First-principles data

orthorhombic Sn2GeSi5 (space group Pmm2, No. 25) by PET-OMAD-S (machine-learned potential) → Hill shear modulus 34.73 GPa, aggregate Young's modulus Y (VRH) 89.17 GPa